First-principles data

| compound | method | perpendicular height of zirconium measured from the outermost atoms of the clean surface [Å] | off-center displacement of Zr [Å] | shortest Zr–Cu distance [Å] | Zr Bader charge [e] | maximum relaxation distance of any host atom [Å] |
|---|---|---|---|---|---|---|
| Zr in place of one Cu atom 2.5 Å below the Cu(110) surface | rev-vdW-DF2 | -2.33 | 0.14 | 2.57 | 1.36 | 0.23 |